First-principles data

Q: What does r²SCAN give for Ca$_{6}$ZrO$_{8}$ (space group Fm$\bar{3}$m, cubic)?
A: The r2SCAN Boltzmann-transport lattice thermal conductivity κ$_{l}$ along the best-conducting direction at 300 K is 7.44 W/(m·K).